{"compound": "SrDy2O4", "space_group": "Pnma", "system": "at 600 K", "method": "r2SCAN", "median phonon MFP for thermal transport [nm]": 12, "median phonon group velocity (heat-carrying modes) [km s⁻¹]": 2.6, "median relaxation time of heat-carrying phonons [ps]": 3.8}
{"compound": "LaYO2", "space_group": "R-3m", "method": "HSE06 + spin-orbit coupling", "intrinsic charge-carrier density (ni, 300 K) [cm⁻³]": 1e+20, "intrinsic charge-carrier density (ni, 600 K) [cm⁻³]": 2e+20, "intrinsic charge-carrier density (ni, 900 K) [cm⁻³]": 3.4e+20}
{"compound": "Na2UF8", "space_group": "I4/mmm", "system": "holes", "method": "r2SCAN + spin-orbit coupling", "remark": "The holes are so heavy that they may hop rather than move in bands, which the calculation assumes", "S (300 K, doping 1e+18 cm⁻³) [uV/K]": 699, "S (300 K, doping 1e+19 cm⁻³) [uV/K]": 501, "S (300 K, doping 1e+20 cm⁻³) [uV/K]": 306, "S (300 K, doping 1e+21 cm⁻³) [uV/K]": 135}
{"compound": "Sr2ZnBiN", "space_group": "P21/m", "method": "r2SCAN+rVV10 and r2SCAN", "electron Fröhlich parameter αe": 0.996, "binding energy of the electron polaron [meV]": 31, "polaron mass for electrons [mₑ]": 0.89, "αh": 0.575, "polaron binding energy for holes [meV]": 18, "polaron-renormalised hole mass [mₑ]": 0.15}